First-principles data

compound	symmetry	functional	result
Sr-Mg-Ga compound SrMg₃Ga₂	C2/m	r²SCAN	elastic constant (C11) 64.2 GPa; elastic constant (C12) 32.6 GPa; elastic constant (C13) 27.7 GPa; elastic constant (C22) 79.5 GPa; elastic constant (C23) 20.7 GPa; elastic constant (C33) 70.8 GPa
Ca₂F₂O₂	C2/m	r²SCAN	elastic constant (C11) 125 GPa; elastic constant (C12) 61.6 GPa; elastic constant (C13) 53.5 GPa; elastic constant (C22) 162 GPa; elastic constant (C23) 83.6 GPa; elastic constant (C33) 164 GPa
Mg-Pd-Zn compound Mg₅Pd₂Zn₅	Immm	r²SCAN	elastic constant (C44) 41.0 GPa; elastic constant (C55) 55.9 GPa; elastic constant (C66) 18.4 GPa
Cu6SnO8	Fm-3m	r²SCAN	elastic constant (C11) 211 GPa; elastic constant (C12) 120 GPa; elastic constant (C44) 38.9 GPa